{"formula": "Ti(CH3)Cl3* + SiI3* -> Ti(CH3)Cl2* + SiClI3* on Si-terminated C54-TiSi2 (111)", "xc": "optB88-vdW//rev-vdW-DF2", "remark": "the same calculation in rev-vdW-DF2 missed its lab check; close to its periodic image, so may depend on the cell's size; further bonds break past the saddle; the top lies below the separated reactants or products", "ΔE‡ from the separately adsorbed reactants [eV]": 1.19}
{"formula": "gas-phase dissociation Zr(NH2)2(NMe2)2 → Zr(NH2)(NMe2)2 + NH2", "xc": "ωB97M-V//ωB97X-D3(BJ)", "remark": "not checked against measurements", "BDE at 0 K [eV]": 4.28}